DFT results

At the SevenNet-0 (machine-learned potential) level, K2CuAgHf2Te6 (Amm2) shows a volume of 31 Å³/atom. According to HSE06, monoclinic Ga4S4SeTe (C2/m) (at 6 gigapascals) has a density of states within about 0.2 eV of the Fermi level of 0.308 states/eV per atom. At the r2SCAN level, Ti5Mo4 (P-3m1) shows a bulk modulus of 161 GPa. At the HSEsol level, ScHfAs (P4/nmm) shows a calculated band gap of 0.0 eV. At the MS1 level, TlSrF3 (Pm-3m) shows a median energy of the optical transitions of 8.390 eV. At the PET-OMat-S+D3(BJ) (machine-learned potential) level, rhombohedral Ga2SeS (R3m) (+1% biaxial strain parallel to (0001)) shows a volume of 23 Å³/atom. According to HSEsol, Mo4IrRhCu2 (P4/mmm) has a calculated band gap of 0.0 eV. At the SevenNet-0 (machine-learned potential) level, tetragonal Fe7Au9 (I4/mmm) (remark: not the ground state) shows a lowest optical phonon at the zone centre (negative if imaginary) of -99.59 cm⁻¹. At the HSE06 level, tetragonal RhNiCu3Al5 (P4mm) (+2% biaxial strain parallel to (100)) shows a density of states within about 0.2 eV of the Fermi level of 0.210 states/eV per atom, an energy relative to the unstrained cell of 2.929 meV/atom and a mean in-plane stress, positive in tension of 2.452 GPa. According to PBEsol, tetragonal LiCd2GaS4 (I-4) (+4.5% biaxial strain parallel to (001)) has an electron effective mass of 0.19 m_e. At the rev-vdW-DF2 level, monoclinic SnGe3Se2Te2 (Pm) (under +4.5% shear between [010] and [001]) (remark: doubtful: the gap is so narrow that the bands may be crossed or inverted) shows a calculated band gap of 0.0 eV. According to HSE06+D3(BJ), C15H15N3O2 (P-1) (at 1 GPa) has a calculated smallest direct gap of 2.038 eV and a hole mass (harmonic mean over directions) of 2.231 m_e. At the PBEsol level, Sr4N2HBr (R-3m) shows a calculated smallest direct gap of 1.881 eV. At the PBEsol level, monoclinic PbZrSn2O7 (P21/m) shows a volume of 14 Å³/atom. According to PET-OMat-S (machine-learned potential), tetragonal LaPdIn2Si (I4mm) (under +1.8% shear between [001] and [100]) has an energy relative to the unstrained cell of 0.909 meV/atom and a shear stress of 0.720 GPa. According to PET-OMat-S+D3(BJ) (machine-learned potential), trigonal Zr5SSe9 (P3m1) (-2% biaxial strain parallel to (0001)) has a volume of 23 Å³/atom.